We ran PET-MAD-S 1.6 (machine-learned potential) on SnAlSr (No. 194) and found that its ΔHf is -0.53 eV per atom.
When the (100) surface of AgCu2AuSn2 (I4mm) (4.2 Å film) is calculated with SevenNet-0 (machine-learned potential), the γ_surf is 0.66 J m⁻².
We ran r2SCAN+D3(BJ) on ZnNa6Ge2(010) (No. 12) (film 10.4 angstroms in thickness) and found that its density of electronic states g(E) within roughly 0.2 eV on either side of the Fermi level is 0.198 states/eV per atom.
When HgMgSeTe (No. 156) is calculated with HSEsol, the theoretical energy gap is 0.62 eV.
When the neutral In vacancy in Ga5In2P7 (No. 44) (28 atoms per supercell, pure elements as reference) is calculated with PBEsol (remark: doubtful), the formation enthalpy is 3.84 eV.
When Sn3HfGe2Si2O16 (No. 1) is calculated with PBEsol (remark: doubtful: the cell and its end members may not have kept one structure), the mixing energy relative to Sn2GeSiO8 and Hf2GeSiO8 in the C2 structure is 10.88 meV/atom.
We ran PBE on the (10-10) surface of InGa2Al3Sb6 (P31m) (13.3 Å film) and found that its γ_surf is 0.42 J m⁻².
When O on the N site (site 5 of 8) in ordered W0.375Mo0.625N (No. 156) (12.5% O doping) is calculated with AM05, the density of electronic states g(E) within roughly 0.4 eV on either side of the Fermi level is 0.475 states/eV per atom.
We ran PBE on Al on the Ga site (next to 4 P) in Ga3P2As (No. 156) (1/12 substitution) (remark: doubtful) and found that its ΔE_sub is -0.43 eV.
When the (100) surface of Hf3CN2 (C2/m) (4.9 Å film) is calculated with PBE, the density of electronic states g(E) within roughly 0.2 eV on either side of the Fermi level is 0.629 states/eV per atom.
When D019 Co3Mo is calculated with r2SCAN+rVV10, the magnetization M is 0.46 Bohr magnetons per atom.
When MnP-type nickel germanide(001) (film 8.6 angstroms in thickness) is calculated with optB88-vdW (remark: doubtful: it includes the strain energy of another functional's geometry), the γ_surf is 1.51 J m⁻².